## NiPd₄In₅ [P4/mmm]
r2SCAN results
formation energy: -0.47 eV atom⁻¹

## Ag₄Mn₃O₈ [P4₁2₁2]
r2SCAN+U results
formation energy: -1.21 eV atom⁻¹

## PtS [P4₂/mmc]
r2SCAN results
formation energy: -0.52 eV atom⁻¹
experimental value: formation enthalpy = -81.6 kJ/mol (cooperite)

## V₆CoGa [P4/mmm]
r2SCAN results
formation energy: -0.12 eV atom⁻¹

## HfZr₅C₆ [C2/m]
r2SCAN results
formation energy: -1.01 eV atom⁻¹

## Cs₂Al₂GeTeO₉ [P2₁/m]
HSE06 results
formation energy: -2.09 eV atom⁻¹

## TaW5ReS22 [P1]
HSE06+D3 results
formation energy: -0.64 eV atom⁻¹

## Th₄Ru₇As₆ [Im-3m]
PBEsol results
formation energy: -0.83 eV atom⁻¹

## Co₄Be₃Si [Im-3m]
r2SCAN results
formation energy: -0.36 eV atom⁻¹

## MgHfNbN₃ [Imm2]
PBEsol results
formation energy: -1.44 eV atom⁻¹

## Cd₃O₂Se [Cmcm]
r2SCAN+rVV10 results
formation energy: -0.89 eV atom⁻¹

## PtSi₂ [Pnnm]
r2SCAN results
formation energy: -0.42 eV atom⁻¹

## Ra₃GaN₃ [Pnma]
r2SCAN results
formation energy: -0.48 eV atom⁻¹

## H-type La₂Si₂O₇
r2SCAN0 results
formation energy: -3.58 eV atom⁻¹

## Sc3NbAs4 [P63/mmc]
PBEsol results
formation energy: -1.20 eV atom⁻¹

## NaInSn₃Ge₂ [C2]
r2SCAN results
formation energy: -0.06 eV atom⁻¹

## Mo₂CuIn₈ [P4/mmm]
r2SCAN results
formation energy: -0.04 eV atom⁻¹

## Ca3Ti2O7 [Cmc21]
r2SCAN results
formation energy: -3.42 eV atom⁻¹
experimental value: formation enthalpy = -3999.1 kJ/mol, or -3.454 eV/atom (298 K)

## WMoO₆ [Pc]
r2SCAN+U results
formation energy: -2.03 eV atom⁻¹

## SrMg2Ga2N4 [P4/m]
r2SCANh results
formation energy: -0.84 eV atom⁻¹

## HfTiNb4S18 [Pm]
vdW-DF-cx results
formation energy: -0.99 eV atom⁻¹

## rhombohedral NaNbO₃ [R3c]
PBEsol results
formation energy: -2.56 eV atom⁻¹
experimental value: NaNbO3 (Pbcm): formation enthalpy = -1315.9 kJ/mol (298 K)

## MgSc3NOF12 [R3m]
r2SCAN+rVV10 results
formation energy: -3.53 eV atom⁻¹

## RbTaN₂ [Fd-3m]
r2SCAN results
formation energy: -1.06 eV atom⁻¹